Task: estimate the GGA-PBEsol result for L10 CoNi in P4/mmm, #123.
Answer: isotropic aggregate VP 6.490 km s⁻¹, polycrystalline transverse sound velocity 3.573 km s⁻¹ and Debye characteristic temperature from elastic data 543.8 K